Compound & Space group & Functional & Shear modulus [GPa] & Young's modulus [GPa] \\
\hline
O3 P1 Rb2 & C2/m & r²SCAN+rVV10 & 15 & 40 \\
SrCa3O4 & Pm-3m & r²SCAN & 74 & 182 \\
Ni3 P3 Zr2 & Pnma & r²SCAN & 97 & 248 \\
Ga1 Sb1 Ti6 & Pm-3 & r²SCAN & 57 & 148 \\
Bi2 I1 La1 O4 & P4/mmm & r²SCAN+rVV10 & 39 & 98 \\
NaCu2PSe4 & I-42m & r²SCAN & 16 & 43 \\
P1 Pd5 Zn1 & P4/mmm & r²SCAN & 60 & 162 \\
In1 La1 O1 & P4/nmm & r²SCAN+rVV10 & 16 & 44 \\